r²SCAN+rVV10 predicts that Sr$_2$ZnBeF$_8$ (No. 82) has a calculated density of 4.17 g cm⁻³, a ΔE vs. competing phases of 40 meV per atom and an E$_{coh}$ per atom of 5.05 eV/atom.
VASP (LAK) gives the cation-first GaIn$_3$As$_2$Sb$_2$-on-InAs heterojunction at a strain of +0.9% (remark: positive if it keeps its carrier in the second material) a valence band discontinuity of -0.406 eV and a ΔE$_c$ of 0.103 eV.
r2SCAN gives Zn$_2$Th$_5$As$_2$N$_6$ (No. 164) a V/N of 18.0 Å^3/atom.
r2SCAN gives NaIr$_2$As$_2$ (No. 139) a formation energy per atom of -0.43 eV/atom.
r2SCAN gives Li3SbO4 (P2/c) a calculated density of 4.55 g cm⁻³, a ΔE vs. competing phases of -42 meV per atom and an E$_{coh}$ per atom of 4.35 eV/atom.
PBE predicts that Sr$_2$Ta$_3$N$_6$ (No. 12) has a V/N of 14.1 Å^3/atom.
r2SCAN gives IrCu6Ga (Fm-3m) a V/N of 12.2 Å^3/atom.
r2SCAN gives NbIrSn (No. 189) a formation energy per atom of -0.26 eV/atom.
PBE gives Nb$_3$S$_4$(11$\bar{2}$0) surface (No. 176) a work function Φ of 4.63 eV.
r2SCAN predicts that InHf$_2$SbO$_8$ (No. 12) has a calculated density of 8.05 g cm⁻³, a ΔE vs. competing phases of 20 meV per atom and an E$_{coh}$ per atom of 6.11 eV/atom.
r²SCAN+rVV10 predicts that ordered CrTeBr$_{0.5}$Cl$_{0.5}$ (No. 25) has a calculated density of 5.16 g cm⁻³, a ΔE vs. competing phases of 36 meV per atom, an E$_{coh}$ per atom of 3.36 eV/atom and a total density of states (TDOS) at E$_F$ of 0.19 per eV per atom.
r²SCAN+D4 predicts that thorium nitride iodide (ThNI) (No. 129) has a calculated density of 7.80 g cm⁻³ and a ΔE vs. competing phases of -368 meV per atom.
r²SCAN+rVV10 gives Ca$_2$OsIr(110) surface (No. 225) a specific surface energy of 0.07 J/m2.
r²SCAN+rVV10 predicts that TiSeBr (No. 11) has a largest atomic magnetic moment of 0.72 μB, a spontaneous magnetization of 0.00 T, an absolute DOS spin polarization at E$_F$ of 0.0 % and an energy of the lowest non-ferromagnetic order relative to the ferromagnetic state of -25 meV per magnetic atom.
r2SCAN predicts that Cs$_3$SrH$_5$ (No. 123) has a calculated density of 3.23 g cm⁻³, a ΔE vs. competing phases of 15 meV per atom and an E$_{coh}$ per atom of 2.10 eV/atom.
r2SCAN gives KVTeO$_6$ (No. 143) a net magnetic moment μ of 0.00 Bohr magnetons per atom.